DFT results

We ran r²SCAN on orthorhombic Hf₂Nb₃MoN₆ (hafnium niobium molybdenum nitride) (Amm2) (under biaxial strain of -1% in the (001) plane) and found that its unit-cell edge length a is 5.519 Å, its cell length b is 2.973 Å, its cell length c is 15.65 Å, its D_calc is 10.55 g cm⁻³, its mean distance to the closest neighbouring atom is 2.187 Å and its distance from hafnium to the closest atom in its first coordination shell is 2.219 Å. When tetragonal YFe₂GeP (I4mm) (uniaxial strain ε = +1.2% along [110]) is calculated with r²SCAN, the unit-cell edge length a is 3.921 Å, the cell length c is 9.610 Å, the D_calc is 6.839 g cm⁻³, the mean distance to the closest neighbouring atom is 2.380 Å, the distance from yttrium to the closest atom in its first coordination shell is 3.019 Å and the maximum first-shell Y–neighbour separation r_max is 3.921 Å. When rhombohedral PZO (PbZrO₃) (R3̄c) is calculated with HSE, the unit-cell edge length a is 5.850 Å, the cell length c is 14.24 Å, the D_calc is 8.176 g cm⁻³, the mean distance to the closest neighbouring atom is 2.189 Å, the distance from oxygen to the closest atom in its first coordination shell is 2.097 Å and the maximum first-shell O–neighbour separation r_max is 2.097 Å. As measured, PbZrO3 (Pbam) has a density of 8.3 g/cm³. We ran r²SCAN on hexagonal intermetallic Nb₄Ga₃ (P6/mmm) (uniaxial strain ε = +1% along [11̄00]) and found that its unit-cell edge length a is 5.171 Å, its cell length c is 5.012 Å, its D_calc is 8.370 g cm⁻³, its mean distance to the closest neighbouring atom is 2.612 Å, its distance from gallium to the closest atom in its first coordination shell is 2.557 Å and its maximum first-shell Ga–neighbour separation r_max is 2.921 Å. When monoclinic Zn₂LaAuTe₄ (zinc lanthanum gold telluride) (P2/m) (at 3 GPa) is calculated with r²SCAN (remark: doubtful: the cell's symmetry or starting geometry may have kept it from a lower structure), the unit-cell edge length a is 6.984 Å, the cell length b is 4.275 Å, the cell length c is 7.392 Å, the D_calc is 7.741 g cm⁻³, the mean distance to the closest neighbouring atom is 2.760 Å and the distance from zinc to the closest atom in its first coordination shell is 2.636 Å. We ran r²SCAN on tetragonal Sr₄Sc₂C (strontium scandium carbide) (I4₁/amd) (at 3 GPa) and found that its unit-cell edge length a is 5.406 Å, its cell length c is 31.32 Å, its D_calc is 3.284 g cm⁻³, its mean distance to the closest neighbouring atom is 2.777 Å, its distance from carbon to the closest atom in its first coordination shell is 2.540 Å and its maximum first-shell C–neighbour separation r_max is 2.710 Å. When tetragonal ZrTi₂N₃ (zirconium titanium nitride) (I4/mmm) (uniaxial strain ε = -2.25% along [110]) is calculated with r²SCAN, the unit-cell edge length a is 3.075 Å, the cell length c is 13.19 Å, the D_calc is 6.099 g cm⁻³, the mean distance to the closest neighbouring atom is 2.090 Å, the distance from zirconium to the closest atom in its first coordination shell is 2.144 Å and the maximum first-shell Zr–neighbour separation r_max is 2.231 Å. When tetragonal intermetallic Mn₂Au₃ (I4/mmm) is calculated with GGA-PBEsol, the unit-cell edge length a is 3.313 Å, the D_calc is 14.65 g cm⁻³, the mean distance to the closest neighbouring atom is 2.714 Å, the distance from manganese to the closest atom in its first coordination shell is 2.698 Å and the maximum first-shell Mn–neighbour separation r_max is 3.313 Å.